O-vacancy defect near the interface of an amorphous Al₂O₃ film on amorphous InGaZn₄O₇, 1.0 angstroms inside the InGaZn₄O₇ (amorphous) from interface 1 by TASK (remark: one site in one model; the glass itself may hold the carrier; a lower structure may be missing; the same calculation in HSE06 missed its lab check) => transition level above valence band of amorphous InGaZn4O7 (+2/0) 1.92 eV